Calculated properties

anatase TiO2 co-doped with 1 B on Ti and 1 F on O sites per 16 formula units, lowest arrangement found, stress-free, space group P1, the ideal anatase cell's axes a ≤ b; DFT (LDA) (remark: the same calculation in PBEsol on the r2SCAN+rVV10 structure missed its lab check); aa component of the electronic dielectric tensor 6.46; high-frequency relative permittivity ε∞ in the b direction 6.26; ε^∞_cc 6.01
scandium-doped TiO2 anatase with interstitial lithium (1 Sc in place of Ti and 1 Li_int in 16 formula units), lowest arrangement found, stress-free, space group Pmm2, the ideal anatase cell's axes a ≤ b; DFT-PBEsol (remark: the same calculation in PBEsol on the r2SCAN+rVV10 structure missed its lab check); aa component of the electronic dielectric tensor 6.63; high-frequency relative permittivity ε∞ in the b direction 6.57; ε^∞_cc 6.05
(P, Li) co-doped anatase TiO2 (3 P_Ti + 1 Li_Ti in 16 f.u.), lowest arrangement found, stress-free, space group P1, the ideal anatase cell's axes a ≤ b; DFT-PBEsol (remark: the same calculation in PBEsol on the r2SCAN+rVV10 structure missed its lab check); aa component of the electronic dielectric tensor 5.29; high-frequency relative permittivity ε∞ in the b direction 5.14; ε^∞_cc 4.91
perovskite BaTiO3 with 4 Bi for Ba and 4 Sc for Ti in 8 formula units, one quasi-random cell, stress-free, space group Cc, pseudocubic axes a ≤ b ≤ c; DFT-PBEsol (remark: the same calculation in PBEsol on the r2SCAN+rVV10 structure missed its lab check); aa component of the electronic dielectric tensor 5.78; high-frequency relative permittivity ε∞ in the b direction 5.78; ε^∞_cc 5.37
RP Ba4Hf3O10, (001) film at 0% biaxial strain, space group I4/mmm, the ideal Ruddlesden-Popper cell's axes a ≤ b; DFT (LDA) (remark: the same calculation in PBEsol on the r2SCAN+rVV10 structure missed its lab check; its symmetry isn't settled); aa component of the electronic dielectric tensor 4.59; high-frequency relative permittivity ε∞ in the b direction 4.59; ε^∞_cc 4.64
(Mg, W) co-doped anatase TiO2 (1 Mg_Ti + 1 W_Ti in 16 f.u.), lowest arrangement found, stress-free, space group Pmm2, the ideal anatase cell's axes a ≤ b; DFT-PBEsol (remark: the same calculation in PBEsol on the r2SCAN+rVV10 structure missed its lab check); aa component of the electronic dielectric tensor 6.55; high-frequency relative permittivity ε∞ in the b direction 6.46; ε^∞_cc 5.92
rutile TiO2 with 1 W for Ti and 2 N for O in 16 formula units, lowest arrangement found, stress-free, space group Fmm2, the ideal rutile cell's axes a ≤ b; DFT (LDA) (remark: the same calculation in PBEsol on the r2SCAN+rVV10 structure missed its lab check); aa component of the electronic dielectric tensor 7.80; high-frequency relative permittivity ε∞ in the b direction 7.80; ε^∞_cc 9.16
rock-salt MgO with 2 B on Mg sites and 2 N on O sites in a 16-formula-unit supercell, lowest arrangement found, stress-free, space group Cc, pseudocubic axes a ≤ b ≤ c; DFT-PBEsol (remark: the same calculation in PBEsol on the r2SCAN+rVV10 structure missed its lab check; the rock-salt cell is probably only metastable); aa component of the electronic dielectric tensor 3.26; high-frequency relative permittivity ε∞ in the b direction 3.35; ε^∞_cc 3.31
(In + F)-doped rutile TiO2 (16-f.u. cell, 1 Ti replaced with In, 1 O replaced with F), lowest arrangement found, stress-free, space group Cm, the ideal rutile cell's axes a ≤ b; DFT (LDA) (remark: the same calculation in PBEsol on the r2SCAN+rVV10 structure missed its lab check); aa component of the electronic dielectric tensor 6.97; high-frequency relative permittivity ε∞ in the b direction 6.97; ε^∞_cc 8.26
V/Li co-substituted rutile TiO2 (3 V and 1 Li per 16 f.u., each replacing one Ti), lowest arrangement found, stress-free, space group Cm, the ideal rutile cell's axes a ≤ b; DFT (LDA) (remark: the same calculation in PBEsol on the r2SCAN+rVV10 structure missed its lab check); aa component of the electronic dielectric tensor 7.30; high-frequency relative permittivity ε∞ in the b direction 7.30; ε^∞_cc 8.39
perovskite BaZrO3 with 2 substitutional Ga_Zr and 1 V_O in 8 formula units, lowest arrangement found, stress-free, space group Amm2, pseudocubic axes a ≤ b ≤ c; PBEsol on r2SCAN+rVV10 geometries (remark: this method missed its lab check; its symmetry isn't settled); aa component of the electronic dielectric tensor 4.86; high-frequency relative permittivity ε∞ in the b direction 4.86; ε^∞_cc 4.74
anatase cell of 12 TiO2 units with B occupying 3 of the Ti sites and 1 of the interstitial sites, lowest arrangement found, stress-free, space group P1, the ideal anatase cell's axes a ≤ b; DFT (LDA) (remark: the same calculation in PBEsol on the r2SCAN+rVV10 structure missed its lab check); aa component of the electronic dielectric tensor 5.43; high-frequency relative permittivity ε∞ in the b direction 5.26; ε^∞_cc 4.97
rutile cell of 16 TiO2 formula units with 1 Ti replaced with Ga and 1 Li inserted interstitially, lowest arrangement found, stress-free, space group Cm, the ideal rutile cell's axes a ≤ b; DFT (LDA) (remark: the same calculation in PBEsol on the r2SCAN+rVV10 structure missed its lab check; the rutile cell can't hold a distortion that may lower it); aa component of the electronic dielectric tensor 6.78; high-frequency relative permittivity ε∞ in the b direction 6.79; ε^∞_cc 8.14
CaO:Be (rock salt, 1 Be_Ca in 16 f.u.), stress-free, space group R3m, pseudocubic axes a ≤ b ≤ c; PBEsol on r2SCAN+rVV10 geometries (remark: this method missed its lab check); aa component of the electronic dielectric tensor 3.78; high-frequency relative permittivity ε∞ in the b direction 3.78; ε^∞_cc 3.78
perovskite SrHfO3 with 1 Zn_Hf and 2 Nb_Hf substitutions in 8 formula units, lowest arrangement found, stress-free, space group P-1, pseudocubic axes a ≤ b ≤ c; DFT-PBEsol (remark: the same calculation in PBEsol on the r2SCAN+rVV10 structure missed its lab check); aa component of the electronic dielectric tensor 4.69; high-frequency relative permittivity ε∞ in the b direction 4.66; ε^∞_cc 4.68
perovskite SrZrO3 with 2 substitutional Er_Zr and 1 V_O in 8 formula units, lowest arrangement found, stress-free, space group Pm, pseudocubic axes a ≤ b ≤ c; DFT-PBEsol (remark: the same calculation in PBEsol on the r2SCAN+rVV10 structure missed its lab check); aa component of the electronic dielectric tensor 4.51; high-frequency relative permittivity ε∞ in the b direction 4.47; ε^∞_cc 4.46
perovskite BaZrO3 with 6 Zr replaced by Hf in a supercell of 8 formula units, one quasi-random cell, stress-free, space group P4/mmm, pseudocubic axes a ≤ b ≤ c; PBEsol on r2SCAN+rVV10 geometries (remark: this method missed its lab check); aa component of the electronic dielectric tensor 4.78; high-frequency relative permittivity ε∞ in the b direction 4.78; ε^∞_cc 4.78
SrZrO3–BaZrO3 perovskite superlattice with (111) orientation, 1 and 1 cation planes in turn, stress-free, space group Pmn21, pseudocubic axes a ≤ b ≤ c; DFT-PBEsol (remark: the same calculation in PBEsol on the r2SCAN+rVV10 structure missed its lab check); aa component of the electronic dielectric tensor 4.80; high-frequency relative permittivity ε∞ in the b direction 4.82; ε^∞_cc 4.82
perovskite CaTiO3 with 1 Ca replaced by Pb in a supercell of 8 formula units, stress-free, space group Pm, pseudocubic axes a ≤ b ≤ c; PBEsol on r2SCAN+rVV10 geometries (remark: this method missed its lab check); aa component of the electronic dielectric tensor 6.53; high-frequency relative permittivity ε∞ in the b direction 6.46; ε^∞_cc 6.42
rutile TiO2 with 2 Y for Ti and 1 W for Ti in 16 formula units, lowest arrangement found, stress-free, space group P1, the ideal rutile cell's axes a ≤ b; DFT (LDA) (remark: the same calculation in PBEsol on the r2SCAN+rVV10 structure missed its lab check; the rutile cell can't hold a distortion that may lower it); aa component of the electronic dielectric tensor 6.84; high-frequency relative permittivity ε∞ in the b direction 6.79; ε^∞_cc 7.65
perovskite SrZrO3 with 1 Al_Zr and 1 Nb_Zr substitutions in 8 formula units, lowest arrangement found, stress-free, space group P-1, pseudocubic axes a ≤ b ≤ c; PBEsol on r2SCAN+rVV10 geometries (remark: this method missed its lab check); aa component of the electronic dielectric tensor 4.71; high-frequency relative permittivity ε∞ in the b direction 4.71; ε^∞_cc 4.71
La/Sb co-substituted rutile TiO2 (1 La and 1 Sb per 16 f.u., each replacing one Ti), lowest arrangement found, stress-free, space group P1, the ideal rutile cell's axes a ≤ b; DFT-PBEsol (remark: the same calculation in PBEsol on the r2SCAN+rVV10 structure missed its lab check; the rutile cell is partly reconstructed; the rutile cell can't hold a distortion that may lower it); aa component of the electronic dielectric tensor 6.54; high-frequency relative permittivity ε∞ in the b direction 6.59; ε^∞_cc 7.59
perovskite phase of LaLuO3, (111) film at -2% biaxial strain, space group P21/c, pseudocubic axes a ≤ b ≤ c; PBEsol on r2SCAN+rVV10 geometries (remark: this method missed its lab check); aa component of the electronic dielectric tensor 4.53; high-frequency relative permittivity ε∞ in the b direction 4.74; ε^∞_cc 4.74
perovskite BaTiO3 with 4 Ba replaced by Pb in a supercell of 8 formula units, one quasi-random cell, stress-free, space group P42mc, pseudocubic axes a ≤ b ≤ c; PBEsol on r2SCAN+rVV10 geometries (remark: this method missed its lab check); aa component of the electronic dielectric tensor 6.77; high-frequency relative permittivity ε∞ in the b direction 6.77; ε^∞_cc 6.12